Calculated properties

According to PET-OMAD-S (machine-learned potential), the rhombohedral ordered Hg0.5Zn0.5Te (11-20) surface in R3m (6.6 Å thick layer) has a γ_surf of 0.23 J/m2.

According to SevenNet-l3i5 (machine-learned potential), the hcp iridium (11-20) surface (5.5 Å thick layer) has a γ_surf of 2.54 J/m2.

At the LDA level, the CuAl2-type iron distannide (101) surface (6.1 Å thick layer) (remark: not the ground state; doubtful: it includes the strain energy of another functional's geometry) shows a γ_surf of 1.16 J/m2.

At the GGA-PBEsol level, the orthorhombic gallium aluminum arsenide Ga2AlAs3 (110) surface in Cmc21 (11.8 Å thick layer) shows a γ_surf of 0.66 J/m2.

At the WC level, the tetragonal yttrium ruthenium silicide YRu2Si2 (100) surface in I4/mmm (8.3 Å thick layer) (remark: doubtful: it includes the strain energy of another functional's geometry) shows a γ_surf of 2.44 J/m2.

At the PET-OMat-S (machine-learned potential) level, the tetragonal intermetallic TiCoNiAl (110) surface in P4mm (6.2 Å thick layer) shows a γ_surf of 1.66 J/m2.

According to GGA-PBEsol, the trigonal barium disilicide (11-20) surface (10.1 Å thick layer) has a γ_surf of 0.57 J/m2.

According to SevenNet-l3i5 (machine-learned potential), the (100) surface of LaSi in Cmcm (9.2 Å film) has a γ_surf of 0.96 J/m2.